First-principles data

At the r2SCAN meta-GGA level, Mg12TeS11 (P21/m) shows an atomic volume of 18.3 Å3/atom.